When Sc5Pt4Au in P4/mmm is calculated with r2SCAN, the interband part of Im ε(ω) at a photon energy of 3 eV is 3.2 and the interband part of Im ε(ω) at a photon energy of 5 eV is 17.
We ran r2SCAN on tetragonal Ti₂WAl in #123 and found that its interband part of Im ε(ω) at a photon energy of 3 eV is 18 and its interband part of Im ε(ω) at a photon energy of 5 eV is 12.
When orthorhombic Ca₆PtZn₅ in #65 is calculated with r2SCAN, the interband part of Im ε(ω) at a photon energy of 3 eV is 7.0 and the interband part of Im ε(ω) at a photon energy of 5 eV is 3.9.
When tetragonal La₂CuIn₇ in #99 is calculated with r2SCAN, the interband part of Im ε(ω) at a photon energy of 3 eV is 15 and the interband part of Im ε(ω) at a photon energy of 5 eV is 5.0.